{"compound": "NaPb₂O₆I", "space_group": "Fm3̄m, cubic", "method": "DFT-PBE", "cell volume per atom [Å³ per atom]": 14.2}
{"compound": "ordered Ge₀.₂₅Sn₀.₃₇₅Si₀.₃₇₅", "space_group": "R3m, rhombohedral", "system": "at 0.5 GPa", "method": "DFT-PBEsol", "cell volume per atom [Å³ per atom]": 25.7}
{"compound": "ordered GeS₀.₂₅Se₀.₇₅", "space_group": "P1̄, triclinic", "method": "r2SCAN+rVV10", "hole conductivity effective mass (directional harmonic mean) [m_0]": 1.077, "energy per atom referenced to the Pm atomic arrangement [meV/atom]": -0.572}
{"compound": "ordered LiTa₀.₅Nb₀.₅O₃", "space_group": "P4/mmm, tetragonal", "method": "DFT-r2SCAN", "remark": "doubtful", "hole conductivity effective mass (directional harmonic mean) [m_0]": 1.674}
{"compound": "BiAsSTe2", "system": "sheet, on the lattice of BiSbSTe2", "method": "DFT-PBE", "calculated lowest direct bandgap [eV]": 0.979}
{"compound": "ordered In₀.₂₅Ga₀.₇₅P", "space_group": "R3m, rhombohedral", "method": "DFT-PBE", "hole conductivity effective mass (directional harmonic mean) [m_0]": 0.227}
{"compound": "Nd₂MnRu₄C₄", "space_group": "Pbam, orthorhombic", "method": "DFT-PBE", "lattice parameter a [angstrom]": 9.517, "cell length b [angstrom]": 9.658, "unit-cell edge length c [angstrom]": 3.024}
{"compound": "ordered PbZr₀.₅Ti₀.₅O₃", "space_group": "Imm2, orthorhombic", "method": "PBEsol+U", "electron effective mass m* [m_0]": 0.34}
{"compound": "ordered Hf₀.₇₅Zr₀.₂₅O₂", "space_group": "Pmm2, orthorhombic", "system": "(100)-plane biaxial strain: -0.8%", "method": "PET-MAD-S 1.6 (machine-learned potential)", "strain energy Es [meV/atom]": 1.355, "direction-averaged in-plane stress σip (positive for tension) [GPa]": -2.527}
{"compound": "rhombohedral lanthanum iron oxide", "space_group": "R3̄c, rhombohedral", "system": "at 4 GPa", "method": "DFT-PBEsol", "calculated bandgap [eV]": 0.36}
{"compound": "octalithium plumbate", "space_group": "R3̄, rhombohedral", "method": "DFT-PBE", "remark": "doubtful", "hole conductivity effective mass (directional harmonic mean) [m_0]": 1.540}
{"compound": "AlB₂N₃", "space_group": "P3m1, trigonal", "method": "rev-vdW-DF2", "lattice parameter a [angstrom]": 2.621, "unit-cell edge length c [angstrom]": 17.66, "ρ_calc [g/cm3]": 2.864, "average nearest-neighbor distance [angstrom]": 1.623}
{"compound": "SnAsSe", "system": "sheet, on the lattice of GeAsSe", "method": "r2SCAN+rVV10", "electron affinity χ [eV]": 3.60}
{"compound": "AlB2-type niobium diboride", "space_group": "P6/mmm, hexagonal", "method": "DFT-PBEsol", "cell volume per atom [Å³ per atom]": 9.1}
{"compound": "NaAlTe₂", "space_group": "I4/mcm, tetragonal", "system": "uniaxial strain ∥ [100]: +4.5%", "method": "SCAN", "cell volume per atom [Å³ per atom]": 29.1}
{"compound": "spinel MgNi₂O₄", "method": "MACE-MPA-0 (machine-learned potential)", "remark": "without LO-TO splitting", "highest optical phonon frequency at Γ [cm⁻¹]": 558}